1. trinickel boride (Pnma), at 3 GPa: r²SCAN density of states within about 0.4 eV of the Fermi level 0.823 states/eV per atom
2. BaFe₂S₃ (Cmcm): SCAN density of states within about 0.4 eV of the Fermi level 0.429 states/eV per atom
3. Ti₂NbVO₈ (Pmmm), -1.5% biaxial strain in the (001) plane, other dimensions held: PBE density of states within about 0.4 eV of the Fermi level 0.408 states/eV per atom, spin polarisation near the Fermi level 57.81 %, largest spin moment on one atom 1.035 μB, energy relative to the unstrained cell 9.467 meV/atom, mean in-plane stress, positive in tension -9.357 GPa
4. VMnZn (Ama2): RPBE density of states within about 0.4 eV of the Fermi level 0.914 states/eV per atom
5. Co2Ni3Si10 (R-3m), +1.6% biaxial strain in the (0001) plane: PBE density of states within about 0.4 eV of the Fermi level 0.236 states/eV per atom
6. Pd₂PtCo₃O₆ (C2/m), at 10 GPa: LDA density of states within about 0.4 eV of the Fermi level 0.284 states/eV per atom
7. Ta₃WMo₄N₄ (P4mm), -0.75% biaxial strain in the (001) plane: PBEsol density of states within about 0.4 eV of the Fermi level 0.312 states/eV per atom, energy relative to the unstrained cell 2.854 meV/atom, mean in-plane stress, positive in tension -4.997 GPa
8. ZnMn₂Se₄ (Fd3̄m): PBE density of states within about 0.4 eV of the Fermi level 0.443 states/eV per atom, spin polarisation near the Fermi level 61.29 %, largest spin moment on one atom 3.773 μB
9. MgRh₆P₄ (P6̄m2), +2% biaxial strain in the (0001) plane: SCAN density of states within about 0.4 eV of the Fermi level 0.432 states/eV per atom
10. Ti₄Co₇Ge₆ (Im3̄m), on the lattice of Zr4Co7Ge6: PBE density of states within about 0.4 eV of the Fermi level 0.788 states/eV per atom
11. Tl2Pb2CuO6 (I4/mmm), at 7.5 GPa: LDA density of states within about 0.4 eV of the Fermi level 0.121 states/eV per atom
12. Hf₅NbN₆ (P3̄m1): PBE+SOC density of states within about 0.4 eV of the Fermi level 0.322 states/eV per atom
13. VW₃Ge₂Si₆ (Cm): PBE density of states within about 0.4 eV of the Fermi level 0.262 states/eV per atom
14. W₃ReS₄Te₄ (Pm): r2SCAN+D3(BJ) density of states within about 0.4 eV of the Fermi level 0.308 states/eV per atom
15. HfZrTi₂N₂ (P2₁), -2.4% biaxial strain in the (010) plane: PBE density of states within about 0.4 eV of the Fermi level 0.523 states/eV per atom, energy relative to the unstrained cell 12.10 meV/atom, mean in-plane stress, positive in tension -5.273 GPa
16. Nb₂CN (Pmmm), +2.25% uniaxial strain along [010]: WC density of states within about 0.4 eV of the Fermi level 0.430 states/eV per atom